DFT results

DD-PBE0 on HSE06 geometries run on InGaZnO4 in P2/m, interstitial N, Ga and Zn ordered in rows, charge +2, spin 1/2, about Cs symmetry, nucleus: In with 6 O at 2.11 to 2.23 Å, 4.46 Å from the atom with the most spin, mean of 2 alike (remark: the isotropic part lacks core polarization) finished: isotropic part of the ¹¹⁵In hyperfine interaction = 4.16 MHz, axial hyperfine parameter b for indium-115 (with A∥ = a + 2b) = 0.50 MHz
PBEsol on HSE06 geometries run on c-indium(III) oxide, cobalt on the indium site (CoIn), charge +1, spin 1/2, on the In site with 6 O at a mean 2.18 Å, about S6 symmetry, nucleus: In with 6 O at 2.14 to 2.23 Å, 6.35 Å from the atom with the most spin, mean of 6 alike (remark: the isotropic part lacks core polarization) finished: isotropic part of the ¹¹⁵In hyperfine interaction = -0.27 MHz, axial hyperfine parameter b for indium-115 (with A∥ = a + 2b) = 0.06 MHz